First-principles data

Mo2Nb in I4/mmm, (110) surface plane, 6.7 Å slab by BLYP → DOS within ~0.2 eV of E_F 1.058 states/eV per atom
Ag2Cs3Cl3Br2 in Fmmm, Se on the Cl site (Se_Cl) (next to 6 Cs), substitution level 1/9 by LDA (remark: doubtful: it includes the strain energy of another functional's geometry) → substitutional energy 3.59 eV